Computed values

InBiO₄ (space group Cmmm), (001) in-plane biaxial strain of +0.75% / LDA / ΔE vs. the undeformed cell: 0.879 meV/atom / direction-averaged in-plane stress σ_ip (positive for tension): 1.710 GPa
MgBeSn₂P₂As₂ (space group P1), (001) in-plane biaxial strain of +1% / r²SCAN / ΔE vs. the undeformed cell: 1.419 meV/atom / direction-averaged in-plane stress σ_ip (positive for tension): 0.952 GPa
SnSiC (space group P3̄m1), uniaxially strained by -3% along [11̄00] / HSE06 / ΔE vs. the undeformed cell: 10.69 meV/atom / uniaxial stress σ (positive in tension): -6.458 GPa
BeZnTe₂ (space group R3m), (0001) in-plane biaxial strain of +1.5% / LDA / ΔE vs. the undeformed cell: 4.119 meV/atom / direction-averaged in-plane stress σ_ip (positive for tension): 1.811 GPa
CaAl₂O₄ (monocalcium aluminate) (space group P2₁/m), under biaxial strain of +1.6% in the (001) plane, other dimensions fixed / PBEsol / ΔE vs. the undeformed cell: 6.782 meV/atom / direction-averaged in-plane stress σ_ip (positive for tension): 6.353 GPa
Cu₂GeS₂Se (space group Imm2), (001) in-plane biaxial strain of +0.5% / HISS / ΔE vs. the undeformed cell: 0.297 meV/atom / direction-averaged in-plane stress σ_ip (positive for tension): 0.490 GPa
Sr₂CuInO₃S (space group P4/nmm), (001) in-plane biaxial strain of +1.6% / AM05 / ΔE vs. the undeformed cell: 4.114 meV/atom / direction-averaged in-plane stress σ_ip (positive for tension): 2.641 GPa
hcp aluminum (space group P6₃/mmc), shear strain of +3.6% between the [11̄00] and [0001] directions / LDA (remark: doubtful) / ΔE vs. the undeformed cell: 1.815 meV/atom
cubic aluminium phosphide, shear strain of +1.5% between the [110] and [001] directions / PET-OMat-S (machine-learned potential) / ΔE vs. the undeformed cell: 0.885 meV/atom / shear stress σ_s: 0.908 GPa
In₄GaAsSb₄ (space group Imm2), (001) in-plane biaxial strain of +2.4% / optPBE-vdW / ΔE vs. the undeformed cell: 6.277 meV/atom / direction-averaged in-plane stress σ_ip (positive for tension): 1.211 GPa
Al₂PAs (space group P3m1), under biaxial strain of +2.4% in the (0001) plane, other dimensions fixed / GFN1-xTB (tight binding) / ΔE vs. the undeformed cell: 12.11 meV/atom / direction-averaged in-plane stress σ_ip (positive for tension): 3.514 GPa
SnSb₂Te₄ (space group R3̄m), (0001) in-plane biaxial strain of +2.4% / LDA / ΔE vs. the undeformed cell: 7.809 meV/atom / direction-averaged in-plane stress σ_ip (positive for tension): 1.646 GPa